First-principles data

Calculations on the silicon self-interstitial in olivine-type Ca2Se4Si (in the growth that favours it most) with r2SCAN+rVV10 with HSE06 band edges yield a charge-state +4 formation energy (E_F at the VB maximum) of -0.65 eV, a charge-state +3 formation energy (E_F at the VB maximum) of -0.14 eV, a charge-state +2 formation energy (E_F at the VB maximum) of -0.19 eV, a charge-state +1 formation energy (E_F at the VB maximum) of 1.40 eV, a charge-state 0 formation energy (E_F at the VB maximum) of 2.56 eV and a charge-state -1 formation energy (E_F at the VB maximum) of 4.90 eV. Calculations on the silver vacancy in Ag2MgS4Sn in I-4, #82 (site 2c at 0 0.5 0.25, in the growth that favours it most) with r2SCAN with HSE06 band edges (remark: further charges may be stable) yield a charge-state +1 formation energy (E_F at the VB maximum) of 1.56 eV, a charge-state 0 formation energy (E_F at the VB maximum) of 1.48 eV and a charge-state -1 formation energy (E_F at the VB maximum) of 1.68 eV.